Computed values

A-La₂O₃, O vacancy defect neighboring an O vacancy defect (VO–VO), charge -2, spin 1, on the O site with 6 La at a mean 2.73 Å and the O site with 4 La at a mean 2.39 Å, about Cs symmetry, nucleus: La with 6 O at 2.41 to 3.05 Å, with the most spin | PBEsol on HSE06 geometries (remark: hardly checked against measurements for such a metal; the orbital term is left out, and may be large; the isotropic part lacks core polarization) | isotropic hyperfine constant a_iso of ¹³⁹La: 132 MHz | lanthanum-139 axial hyperfine parameter b (with A∥ = a + 2b): 6.17 MHz